isolated neutral S–Cs diatomic system, lowest state found, referenced to the free atoms / scalar-relativistic r2SCAN (remark: not checked against measurements) / pair interaction energy at an interatomic distance of 0.25 Å: 9117.3 eV / pair interaction energy at an interatomic distance of 0.3 Å: 6063.4 eV / pair interaction energy at an interatomic distance of 0.35 Å: 4094.4 eV / pair interaction energy at an interatomic distance of 0.4 Å: 2870.8 eV / pair interaction energy at an interatomic distance of 0.45 Å: 2088.1 eV / pair interaction energy at an interatomic distance of 0.5 Å: 1568.0 eV
an isolated pair of neutral V and As atoms, lowest electronic state found, relative to the separate atoms / scalar-relativistic CCSD(T) (remark: not checked against measurements) / pair interaction energy at an interatomic distance of 0.6 Å: 697.0 eV / pair interaction energy at an interatomic distance of 0.7 Å: 420.0 eV / pair interaction energy at an interatomic distance of 0.8 Å: 265.0 eV / pair interaction energy at an interatomic distance of 0.9 Å: 168.5 eV / pair interaction energy at an interatomic distance of 1 Å: 107.0 eV / pair interaction energy at an interatomic distance of 1.1 Å: 67.86 eV
isolated neutral C–Kr diatomic system, lowest state found, referenced to the free atoms / scalar-relativistic Hartree-Fock (remark: not checked against measurements) / pair interaction energy at an interatomic distance of 1.5 Å: 5.875 eV / pair interaction energy at an interatomic distance of 1.6 Å: 4.194 eV / pair interaction energy at an interatomic distance of 1.8 Å: 2.295 eV / pair interaction energy at an interatomic distance of 2 Å: 1.312 eV / pair interaction energy at an interatomic distance of 2.2 Å: 0.751 eV / pair interaction energy at an interatomic distance of 2.4 Å: 0.422 eV
isolated neutral Se–Ru diatomic system, lowest state found, referenced to the free atoms / scalar-relativistic r2SCAN (remark: not checked against measurements) / pair interaction energy at an interatomic distance of 0.7 Å: 697.9 eV / pair interaction energy at an interatomic distance of 0.8 Å: 430.4 eV / pair interaction energy at an interatomic distance of 0.9 Å: 271.2 eV / pair interaction energy at an interatomic distance of 1 Å: 170.6 eV / pair interaction energy at an interatomic distance of 1.1 Å: 106.3 eV / pair interaction energy at an interatomic distance of 1.2 Å: 65.48 eV
isolated neutral Pd–Bi diatomic system, lowest state found, referenced to the free atoms / scalar-relativistic r2SCAN (remark: not checked against measurements) / pair interaction energy at an interatomic distance of 0.9 Å: 512.3 eV / pair interaction energy at an interatomic distance of 1 Å: 325.3 eV / pair interaction energy at an interatomic distance of 1.1 Å: 211.1 eV
an isolated pair of neutral Ne and P atoms, lowest electronic state found, relative to the separate atoms / scalar-relativistic CCSD(T) (remark: not checked against measurements) / pair interaction energy at an interatomic distance of 0.8 Å: 87.09 eV / pair interaction energy at an interatomic distance of 0.9 Å: 52.04 eV / pair interaction energy at an interatomic distance of 1 Å: 32.19 eV / pair interaction energy at an interatomic distance of 1.1 Å: 20.68 eV / pair interaction energy at an interatomic distance of 1.2 Å: 13.83 eV / pair interaction energy at an interatomic distance of 1.3 Å: 9.653 eV
isolated neutral Be–Zn diatomic system, lowest state found, referenced to the free atoms / scalar-relativistic PBE0 (remark: not checked against measurements) / pair interaction energy at an interatomic distance of 0.35 Å: 682.0 eV / pair interaction energy at an interatomic distance of 0.4 Å: 492.0 eV / pair interaction energy at an interatomic distance of 0.45 Å: 364.7 eV / pair interaction energy at an interatomic distance of 0.5 Å: 273.4 eV / pair interaction energy at an interatomic distance of 0.6 Å: 155.5 eV / pair interaction energy at an interatomic distance of 0.7 Å: 90.75 eV
Mo–Mo pair (neutral atoms, isolated), lowest state found, referenced to the free atoms / scalar-relativistic PBE0 (remark: not checked against measurements) / pair interaction energy at an interatomic distance of 1.3 Å: 33.41 eV / pair interaction energy at an interatomic distance of 1.4 Å: 17.33 eV / pair interaction energy at an interatomic distance of 1.5 Å: 7.834 eV / pair interaction energy at an interatomic distance of 1.6 Å: 2.494 eV / pair interaction energy at an interatomic distance of 1.8 Å: -1.575 eV / pair interaction energy at an interatomic distance of 2 Å: -2.301 eV
isolated neutral Cd–Lu diatomic system, lowest state found, referenced to the free atoms / scalar-relativistic Hartree-Fock (remark: not checked against measurements) / pair interaction energy at an interatomic distance of 1.5 Å: 33.26 eV / pair interaction energy at an interatomic distance of 1.6 Å: 23.28 eV / pair interaction energy at an interatomic distance of 1.8 Å: 11.95 eV / pair interaction energy at an interatomic distance of 2 Å: 6.437 eV / pair interaction energy at an interatomic distance of 2.2 Å: 3.598 eV / pair interaction energy at an interatomic distance of 2.4 Å: 1.876 eV
isolated neutral Al–Br diatomic system, lowest state found, referenced to the free atoms / scalar-relativistic CCSD(T) (remark: not checked against measurements) / pair interaction energy at an interatomic distance of 1.8 Å: -1.718 eV / pair interaction energy at an interatomic distance of 2 Å: -3.812 eV
Cu–Cu pair (neutral atoms, isolated), lowest state found, referenced to the free atoms / scalar-relativistic LDA (remark: not checked against measurements) / pair interaction energy at an interatomic distance of 1.2 Å: 30.87 eV / pair interaction energy at an interatomic distance of 1.3 Å: 17.79 eV / pair interaction energy at an interatomic distance of 1.4 Å: 9.676 eV / pair interaction energy at an interatomic distance of 1.5 Å: 4.620 eV / pair interaction energy at an interatomic distance of 1.6 Å: 1.469 eV / pair interaction energy at an interatomic distance of 1.8 Å: -1.637 eV
isolated neutral Sc–Fe diatomic system, lowest state found, referenced to the free atoms / scalar-relativistic MP2 (remark: not checked against measurements; less sure, as one determinant describes the pair poorly; far from CCSD(T), as second order isn't enough) / pair interaction energy at an interatomic distance of 1.5 Å: 0.531 eV / pair interaction energy at an interatomic distance of 1.6 Å: -4.253 eV / pair interaction energy at an interatomic distance of 1.8 Å: 2.223 eV
an isolated pair of neutral Ag and Pb atoms, lowest electronic state found, relative to the separate atoms / scalar-relativistic ωB97M-V (remark: not checked against measurements; lacks spin-orbit coupling, which matters here) / pair interaction energy at an interatomic distance of 1.2 Å: 140.6 eV / pair interaction energy at an interatomic distance of 1.3 Å: 91.47 eV / pair interaction energy at an interatomic distance of 1.4 Å: 59.12 eV / pair interaction energy at an interatomic distance of 1.5 Å: 38.13 eV / pair interaction energy at an interatomic distance of 1.6 Å: 24.47 eV / pair interaction energy at an interatomic distance of 1.8 Å: 9.395 eV
isolated neutral Be–Se diatomic system, lowest state found, referenced to the free atoms / scalar-relativistic CCSD(T) (remark: not checked against measurements) / pair interaction energy at an interatomic distance of 0.1 Å: 9496.8 eV / pair interaction energy at an interatomic distance of 0.125 Å: 6585.8 eV / pair interaction energy at an interatomic distance of 0.15 Å: 4762.1 eV / pair interaction energy at an interatomic distance of 0.2 Å: 2710.9 eV / pair interaction energy at an interatomic distance of 0.25 Å: 1692.9 eV / pair interaction energy at an interatomic distance of 0.3 Å: 1141.3 eV
an isolated pair of neutral H and As atoms, lowest electronic state found, relative to the separate atoms / scalar-relativistic r2SCAN (remark: not checked against measurements) / pair interaction energy at an interatomic distance of 0.05 Å: 6442.9 eV / pair interaction energy at an interatomic distance of 0.07 Å: 4043.1 eV / pair interaction energy at an interatomic distance of 0.1 Å: 2376.3 eV / pair interaction energy at an interatomic distance of 0.125 Å: 1662.7 eV / pair interaction energy at an interatomic distance of 0.15 Å: 1215.4 eV / pair interaction energy at an interatomic distance of 0.2 Å: 699.5 eV
isolated neutral Mg–W diatomic system, lowest state found, referenced to the free atoms / scalar-relativistic Hartree-Fock (remark: not checked against measurements) / pair interaction energy at an interatomic distance of 0.25 Å: 8439.9 eV / pair interaction energy at an interatomic distance of 0.3 Å: 5357.1 eV / pair interaction energy at an interatomic distance of 0.35 Å: 3570.6 eV / pair interaction energy at an interatomic distance of 0.4 Å: 2482.8 eV / pair interaction energy at an interatomic distance of 0.45 Å: 1777.1 eV / pair interaction energy at an interatomic distance of 0.5 Å: 1291.1 eV
an isolated pair of neutral Cu and I atoms, lowest electronic state found, relative to the separate atoms / scalar-relativistic MP2 (remark: not checked against measurements) / pair interaction energy at an interatomic distance of 1.8 Å: 0.156 eV / pair interaction energy at an interatomic distance of 2 Å: -2.432 eV / pair interaction energy at an interatomic distance of 2.2 Å: -3.205 eV
isolated neutral Sn–Te diatomic system, lowest state found, referenced to the free atoms / scalar-relativistic Hartree-Fock (remark: not checked against measurements) / pair interaction energy at an interatomic distance of 0.35 Å: 9523.9 eV / pair interaction energy at an interatomic distance of 0.4 Å: 6660.8 eV / pair interaction energy at an interatomic distance of 0.45 Å: 4847.5 eV / pair interaction energy at an interatomic distance of 0.5 Å: 3604.6 eV / pair interaction energy at an interatomic distance of 0.6 Å: 2050.2 eV / pair interaction energy at an interatomic distance of 0.7 Å: 1205.5 eV
isolated neutral C–Rh diatomic system, lowest state found, referenced to the free atoms / scalar-relativistic PBE0 (remark: not checked against measurements) / pair interaction energy at an interatomic distance of 0.45 Å: 750.6 eV / pair interaction energy at an interatomic distance of 0.5 Å: 557.3 eV / pair interaction energy at an interatomic distance of 0.6 Å: 316.8 eV / pair interaction energy at an interatomic distance of 0.7 Å: 175.7 eV / pair interaction energy at an interatomic distance of 0.8 Å: 94.58 eV / pair interaction energy at an interatomic distance of 0.9 Å: 49.60 eV
isolated neutral Cr–Ru diatomic system, lowest state found, referenced to the free atoms / scalar-relativistic ωB97M-V (remark: not checked against measurements) / pair interaction energy at an interatomic distance of 0.6 Å: 972.0 eV / pair interaction energy at an interatomic distance of 0.7 Å: 529.6 eV / pair interaction energy at an interatomic distance of 0.8 Å: 294.4 eV / pair interaction energy at an interatomic distance of 0.9 Å: 169.3 eV / pair interaction energy at an interatomic distance of 1 Å: 99.12 eV / pair interaction energy at an interatomic distance of 1.1 Å: 57.78 eV
isolated neutral H–Sr diatomic system, lowest state found, referenced to the free atoms / scalar-relativistic ωB97M-V (remark: not checked against measurements) / pair interaction energy at an interatomic distance of 1.2 Å: 5.227 eV / pair interaction energy at an interatomic distance of 1.3 Å: 3.160 eV / pair interaction energy at an interatomic distance of 1.4 Å: 1.632 eV / pair interaction energy at an interatomic distance of 1.5 Å: 0.506 eV / pair interaction energy at an interatomic distance of 1.6 Å: -0.310 eV
an isolated pair of neutral S and Nb atoms, lowest electronic state found, relative to the separate atoms / scalar-relativistic PBE0 (remark: not checked against measurements) / pair interaction energy at an interatomic distance of 1.8 Å: -3.082 eV / pair interaction energy at an interatomic distance of 2 Å: -5.050 eV
isolated neutral Al–Fe diatomic system, lowest state found, referenced to the free atoms / scalar-relativistic r2SCAN (remark: not checked against measurements) / pair interaction energy at an interatomic distance of 0.15 Å: 11427.5 eV / pair interaction energy at an interatomic distance of 0.2 Å: 6529.0 eV / pair interaction energy at an interatomic distance of 0.25 Å: 4157.4 eV / pair interaction energy at an interatomic distance of 0.3 Å: 2762.0 eV / pair interaction energy at an interatomic distance of 0.35 Å: 1859.6 eV / pair interaction energy at an interatomic distance of 0.4 Å: 1292.0 eV
isolated neutral He–F diatomic system, lowest state found, referenced to the free atoms / scalar-relativistic Hartree-Fock (remark: not checked against measurements) / pair interaction energy at an interatomic distance of 0.6 Å: 25.40 eV / pair interaction energy at an interatomic distance of 0.7 Å: 17.25 eV / pair interaction energy at an interatomic distance of 0.8 Å: 12.96 eV / pair interaction energy at an interatomic distance of 0.9 Å: 9.255 eV / pair interaction energy at an interatomic distance of 1 Å: 6.389 eV / pair interaction energy at an interatomic distance of 1.1 Å: 4.376 eV
isolated neutral Be–Ba diatomic system, lowest state found, referenced to the free atoms / scalar-relativistic r2SCAN (remark: not checked against measurements) / pair interaction energy at an interatomic distance of 0.125 Å: 10145.5 eV / pair interaction energy at an interatomic distance of 0.15 Å: 7408.2 eV / pair interaction energy at an interatomic distance of 0.2 Å: 4334.2 eV / pair interaction energy at an interatomic distance of 0.25 Å: 2709.2 eV / pair interaction energy at an interatomic distance of 0.3 Å: 1791.2 eV / pair interaction energy at an interatomic distance of 0.35 Å: 1248.3 eV
an isolated pair of neutral Mg and Os atoms, lowest electronic state found, relative to the separate atoms / scalar-relativistic Hartree-Fock (remark: not checked against measurements) / pair interaction energy at an interatomic distance of 0.6 Å: 730.7 eV / pair interaction energy at an interatomic distance of 0.7 Å: 430.0 eV / pair interaction energy at an interatomic distance of 0.8 Å: 267.6 eV
isolated neutral Ba–Os diatomic system, lowest state found, referenced to the free atoms / scalar-relativistic PBE0 (remark: not checked against measurements; lacks spin-orbit coupling, which matters here) / pair interaction energy at an interatomic distance of 1.2 Å: 127.0 eV / pair interaction energy at an interatomic distance of 1.3 Å: 78.99 eV / pair interaction energy at an interatomic distance of 1.4 Å: 48.56 eV / pair interaction energy at an interatomic distance of 1.5 Å: 29.13 eV / pair interaction energy at an interatomic distance of 1.6 Å: 16.71 eV / pair interaction energy at an interatomic distance of 1.8 Å: 4.064 eV
isolated neutral Cr–Zn diatomic system, lowest state found, referenced to the free atoms / scalar-relativistic r2SCAN (remark: not checked against measurements) / pair interaction energy at an interatomic distance of 0.25 Å: 7777.8 eV / pair interaction energy at an interatomic distance of 0.3 Å: 5031.7 eV / pair interaction energy at an interatomic distance of 0.35 Å: 3440.6 eV / pair interaction energy at an interatomic distance of 0.4 Å: 2442.2 eV / pair interaction energy at an interatomic distance of 0.45 Å: 1689.1 eV / pair interaction energy at an interatomic distance of 0.5 Å: 1186.1 eV
an isolated pair of neutral In and Hf atoms, lowest electronic state found, relative to the separate atoms / scalar-relativistic r2SCAN (remark: not checked against measurements; lacks spin-orbit coupling, which matters here) / pair interaction energy at an interatomic distance of 1.1 Å: 168.7 eV / pair interaction energy at an interatomic distance of 1.2 Å: 110.9 eV / pair interaction energy at an interatomic distance of 1.3 Å: 73.66 eV / pair interaction energy at an interatomic distance of 1.4 Å: 49.39 eV / pair interaction energy at an interatomic distance of 1.5 Å: 33.29 eV / pair interaction energy at an interatomic distance of 1.6 Å: 22.37 eV
isolated neutral He–Ba diatomic system, lowest state found, referenced to the free atoms / scalar-relativistic ωB97M-V (remark: not checked against measurements) / pair interaction energy at an interatomic distance of 3.75 Å: 0.052 eV / pair interaction energy at an interatomic distance of 4 Å: 0.030 eV
an isolated pair of neutral He and N atoms, lowest electronic state found, relative to the separate atoms / scalar-relativistic MP2 (remark: not checked against measurements) / pair interaction energy at an interatomic distance of 2 Å: 0.269 eV / pair interaction energy at an interatomic distance of 2.2 Å: 0.120 eV / pair interaction energy at an interatomic distance of 2.4 Å: 0.051 eV / pair interaction energy at an interatomic distance of 2.6 Å: 0.020 eV
isolated neutral Pd–In diatomic system, lowest state found, referenced to the free atoms / scalar-relativistic PBE0 (remark: not checked against measurements) / pair interaction energy at an interatomic distance of 1.4 Å: 44.22 eV / pair interaction energy at an interatomic distance of 1.5 Å: 27.54 eV / pair interaction energy at an interatomic distance of 1.6 Å: 16.68 eV / pair interaction energy at an interatomic distance of 1.8 Å: 5.046 eV / pair interaction energy at an interatomic distance of 2 Å: 0.254 eV / pair interaction energy at an interatomic distance of 2.2 Å: -1.561 eV